First-principles data

Compound; Space group; System; Functional; Remark; Result
pristine Rh(111); -; "band of the rock of CH3 bonded to In (the 2nd highest in wavenumber of 3 such; one mode per cell) at the reacting site after the step InMe3 → InMe2* + Me*, 1.0 nm² cell"; rev-vdW-DF2; "such values missed their lab check in r2SCAN+rVV10; the product may have lower forms"; harmonic normal-mode frequency 658 1/cm
pristine Ir(111); -; "band of the rock of CH3 bonded to Al and Ir (the higher in wavenumber of 2 such; one mode per cell) at the reacting site before the step Cl* + AlMe2* → AlMe2Cl (earlier: AlMe2Cl monomer dissociates at its bond to Cl), 1.0 nm² cell"; PBEsol; such values missed their lab check in r2SCAN+rVV10; harmonic normal-mode frequency 750 1/cm
amorphous SiO2 surface model (OH coverage = 4.1 nm⁻²); -; "band of the bend of OH bonded to Si (mixed with the Si-O stretch of OH bonded to Si; the lower in wavenumber of 2 such; 2 modes per cell) at the reacting site after the step O-H* + (O)2Hf(C5H5)(NMe2)* → (O)3Hf(C5H5)* + HNMe2 (earlier: HfCp(NMe2)3 binds at O-H and loses NMe2 as HNMe2, then the grafted group loses NMe2 as HNMe2 to another O-H), 1.5 nm² cell"; PBEsol; "such values missed their lab check in r2SCAN+rVV10; one small patch, and a learned potential made the glass; the product may have lower forms"; harmonic band position averaged over modes with intensities as weights 857 1/cm
amorphous InGaZnO4 with 6.9 OH per nm²; -; band of the wag of SiH2 bonded to two O (one mode per cell) at the reacting site after the step O-SiH2(NHtBu)* + H2O → O-SiH2(OH)* + tBuNH2 (earlier: SiH2(NHtBu)2 binds at O-H and loses NHtBu as tBuNH2), 1.2 nm² cell; PBEsol; "such values missed their lab check in r2SCAN+rVV10; one small patch, and a learned potential made the glass; the product may have lower forms"; harmonic normal-mode frequency 882 1/cm
(0001) surface of β-Si3N4 bearing 6.0 NH2 and 6.0 NH per square nanometer; -; "band of the C-C stretch of CH3 bonded to C (mixed with the antisymmetric Si-N stretch of NH bonded to two Si; the higher in wavenumber of 2 such; one mode per cell) at the reacting site after the step Ru(dmbd)(CO)3 → Ru(dmbd)(CO)2* + CO (dmbd = 2,3-dimethylbutadiene), 1.5 nm² cell"; PBEsol; "such values missed their lab check in r2SCAN+rVV10; the product may have lower forms"; harmonic normal-mode frequency 907 1/cm
Ru(0001) surface with a (2×2) overlayer of O in hcp hollows at 0.25 ML coverage; -; band of the symmetric C-H stretch of CH3 bonded to Si (3 modes per cell) at the reacting site after the step SiMe3(NMe2) → SiMe3* + NMe2*, 1.0 nm² cell; PBEsol; "such values missed their lab check in r2SCAN+rVV10; the product may have lower forms"; harmonic band position averaged over modes with intensities as weights 2944 1/cm
theta-alumina; -; hafnium-hydrogen pair (Hf_{Al}–H_{i}), charge -2, Cs symmetry, local vibrational mode: the 2nd highest of 3; HSE06 at r2SCAN's lattice; -; vibrational wavenumber in the harmonic approximation using a cell with 100 sites and a single k point 1485 1/cm
c-boron nitride; -; boron interstitial (B_{i}), charge -1, Cs but nearly C2v symmetry, local vibrational mode: the 3rd highest of 3; r2SCAN; -; "mode frequency (harmonic) 1520 1/cm; harmonic vibrational frequency with the defect's ¹¹B replaced by ¹⁰B 1559 1/cm"
amine-functionalized monoclinic HfO2(001) (3.8 bridging NH2 per nm², 3.8 bridging OH per nm²); -; band of the twist of NH2 bonded to two Hf (one mode per cell) at the reacting site after the step N-H* + MoO2Cl2 → N-MoO2Cl* + HCl, 1.1 nm² cell; r2SCAN+rVV10; "such values missed their lab check in r2SCAN+rVV10; the product may have lower forms"; harmonic normal-mode frequency 695 1/cm
adsorbate-free GaN(10-10); -; "band of the symmetric Mo-N stretch of N bonded to three Ga and Mo (mixed with the Ga-N stretch of N bonded to three Ga and Mo; one mode per cell) at the reacting site after the step MoO2Cl2 → MoO2Cl* + Cl*, 1.0 nm² cell"; r2SCAN+rVV10; the product may have lower forms; harmonic normal-mode frequency 691 1/cm
hexagonal lanthanum oxide; -; strontium-hydrogen pair (Sr_{La}–H_{i}), charge 0, C1 symmetry, local vibrational mode: the 3rd highest of 3, a bend or wag of H across its bond to O; RPBE at r2SCAN's lattice; may lie within the host's longitudinal optical band; mode frequency (harmonic) 583 1/cm
cubic yttrium oxide; Ia-3, no. 206; nitrogen-silicon pair (NO–SiY), charge +2, C1 symmetry, local vibrational mode: the 3rd highest of 5, mainly a stretch of O-Si; PBEsol at r2SCAN's lattice; its lab check passed, but had no case like this; mode frequency (harmonic) 761 1/cm
anatase (titanium dioxide); -; yttrium-hydrogen pair (Y_{Ti}–H_{i}), charge 0, C1 but nearly Cs symmetry, local vibrational mode: the 2nd highest of 2, a bend or wag of H across its bond to O; HSE06 at r2SCAN's lattice; -; mode frequency (harmonic) 962 1/cm
otherwise H-covered Si(110); -; band of the bend of SiH bonded to three Si (4 modes per cell) beside the reacting site before the step AsH3(g) → AsH2* + H* (at two bonded surface atoms (bare Si and bare Si)), 1.3 nm² cell; PBEsol; -; harmonic band position averaged over modes with intensities as weights 590 1/cm
zinc blende gallium arsenide; -; magnesium-lithium pair (Mg_{Ga}–Li_{i}), charge 0, C2v symmetry, local vibrational mode: the 3rd highest of 6; r2SCAN; -; "mode frequency (harmonic) 370 1/cm; vibrational wavenumber in the harmonic approximation using a cell with 64 sites and a single k point 371 1/cm; harmonic mode frequency ω (defect Li as ⁶Li instead of ⁷Li) 396 1/cm; vibrational frequency in the harmonic approximation with magnesium-26 rather than magnesium-24 in the defect center 370 1/cm"
zinc blende gallium phosphide; F-43m, no. 216; nitrogen-silicon pair (NP–SiGa), charge -1, Cs symmetry, local vibrational mode: the 2nd highest of 8; PBEsol at r2SCAN's lattice; -; vibrational wavenumber in the harmonic approximation using a cell with 64 sites and a single k point 568 1/cm